H at the (10-12)[1-210] symmetric tilt grain boundary in hcp Ru, one solute atom per 0.69 nm² by RPBE (remark: the same calculation in r2SCAN missed its lab check) → minimum segregation energy over all sites, relative to an interstitial site in bulk Ru (negative if bound) -0.08 eV